Task: estimate the DFT (PBEsol) result for Si substituting for Co in Co (space group Fm-3m) (1 in 27).
Answer: density of states within about 0.4 eV of the Fermi energy 1.135 states/eV per atom, DOS spin polarization near EF -56.65 % and highest spin moment of any atom 1.661 Bohr magnetons

Q: What does r2SCAN meta-GGA give for the (110) surface of Fe5PtPd3Ni (space group P4mm) (3.7 Å film)?
A: The net magnetic moment μ is 1.88 Bohr magnetons per atom.